Calculated properties

Hf₂CAs (P6₃/mmc)
functional: DFT (LDA)
DOS within ~0.2 eV of EF: 0.591 states/eV per atom

In₄Al₂PSb₅ (P3m1), cell parameters taken from Ga₄Al₂PSb₅
functional: PET-OMat-S (machine-learned potential)
remark: without LO-TO splitting
top zone-centre optical mode: 346 cm^-1

Al₄PAs₂Sb (P4̄2m)
functional: DFT-r2SCAN
directionally averaged hole effective mass (harmonic mean): 0.265 mₑ
Hill shear modulus: 42.70 GPa
polycrystalline Young's modulus (Hill): 107.2 GPa
elastic stiffness constant C11: 112.3 GPa
elastic stiffness constant C12: 53.26 GPa

TiAuAl (F4̄3m)
functional: PBEsol0
remark: without LO-TO splitting
top zone-centre optical mode: 294 cm^-1

Ba₄SiGe₃O₁₂ (P1)
functional: DFT-HSE06
K0: 53 GPa

alpha-SnS (Pnma), -0.75% uniaxial strain along [010]
functional: DFT-r2SCAN
minimum optical phonon frequency ω_min at the Γ point (imaginary modes negative): 38.02 cm^-1

V₈Ir (I4/mmm)
functional: AM05
DOS within ~0.2 eV of EF: 1.113 states/eV per atom

SrNiRuGe₂ (I4̄m2), +3% (001) biaxial strain, out-of-plane dimension fixed
functional: DFT-HSE06
calculated E_gap: 0.00 eV

Na₂ThP₂ (P3̄m1)
functional: PET-OMat-S+D3(BJ) (machine-learned potential)
formation enthalpy: -0.87 eV atom⁻¹

Pt₃Au₂ (R3̄m), +1.5% shear deformation between [112̄0] and [0001]
functional: DFT-PBEsol
minimum optical phonon frequency ω_min at the Γ point (imaginary modes negative): 31.83 cm^-1

Ca₂IrGaN (P4/mmm)
functional: DFT-HSE06
DOS within ~0.4 eV of EF: 0.379 states/eV per atom
highest zone-center phonon frequency of the computed cell: 851.9 cm^-1

Zn₅S₃SeTe (R3m)
functional: BLYP
calculated minimum direct energy gap: 0.262 eV